Formula & Space group & Functional & Electron effective mass m* [m_e] \\
\hline
Mg$_{5}$S$_{4}$Se & I$\bar{4}$m2 & LAK & 0.30 \\